Calculated properties

Within RPBE, BaPbO2S [#123] (4.5 GPa) (remark: doubtful) is found to have a DOS within ~0.2 eV of EF of 0.233 states/eV per atom.

Within LDA, Mo2ReS6 [Cm] (-4.5% biaxial strain in the (001) plane) is found to have a DOS within ~0.2 eV of EF of 0.304 states/eV per atom.

Ir2PtPdSi4 [#6] was studied in r2SCAN, where its DOS within ~0.2 eV of EF equals 0.132 states/eV per atom.

face-centered cubic Au (uniaxially strained by +1.6% along [001], zero transverse strain) was studied in PBEsol, where its DOS within ~0.2 eV of EF equals 0.288 states/eV per atom, its mean magnitude of the group velocity on the Fermi surface equals 13.29 10⁵ m/s, its E_strained − E_unstrained equals 2.441 meV/atom and its uniaxial normal stress (compression negative) equals 2.875 GPa.

CeFeCoGe2 [I-4m2] was studied in PBEsol (remark: doubtful), where its DOS within ~0.2 eV of EF equals 1.137 states/eV per atom.

TiTaAl6 [Cmmm] was studied in SCAN, where its DOS within ~0.2 eV of EF equals 0.282 states/eV per atom.

PbPt3S4 [#47] was studied in r2SCAN, where its DOS within ~0.2 eV of EF equals 0.388 states/eV per atom.

Within optB88-vdW, PbZnSTe [#123] (0.5 GPa) is found to have a DOS within ~0.2 eV of EF of 0.366 states/eV per atom and a mean magnitude of the group velocity on the Fermi surface of 5.242 10⁵ m/s.

NiAl4 [#12] was studied in MS2, where its DOS within ~0.2 eV of EF equals 0.347 states/eV per atom.

BaCuSnO4 [#107] (8 GPa) was studied in r²SCAN+rVV10 (remark: doubtful), where its DOS within ~0.2 eV of EF equals 0.114 states/eV per atom.

Within r2SCAN, Ca2TiRuO6 [#123] is found to have a DOS within ~0.2 eV of EF of 0.127 states/eV per atom and a spin polarisation in the vicinity of the Fermi level of -90.54 %.

Within PBE, CrMnB8 [#12] (uniaxially strained by +2.4% along [100], zero transverse strain) is found to have a DOS within ~0.2 eV of EF of 0.164 states/eV per atom, a spin polarisation in the vicinity of the Fermi level of 25.27 %, a largest local magnetic moment (spin contribution) of 0.632 μ_B, an E_strained − E_unstrained of 7.946 meV/atom and a uniaxial normal stress (compression negative) of 14.24 GPa.

Within PBEsol, PdAu [Pm-3m] (on the lattice of PdCu) is found to have a DOS within ~0.2 eV of EF of 0.527 states/eV per atom, a mean magnitude of the group velocity on the Fermi surface of 5.814 10⁵ m/s, a Voigt–Reuss–Hill shear modulus of 88.27 GPa, a VRH Young's modulus of 249.7 GPa, a c11 of 502.5 GPa and a c12 of 478.0 GPa.

HfTaNb2N4 [#10] (10 GPa) was studied in r2SCAN, where its DOS within ~0.2 eV of EF equals 0.368 states/eV per atom.

Within AM05, ordered Ta0.25Nb0.75C [#6] (fixed TaNb3N4 cell) is found to have a DOS within ~0.2 eV of EF of 0.585 states/eV per atom.

Within PBE, NbRu [P4/mmm] (remark: doubtful: the average over energy may be far from the value at the Fermi level itself, and can even change the other way) is found to have a DOS within ~0.2 eV of EF of 1.159 states/eV per atom.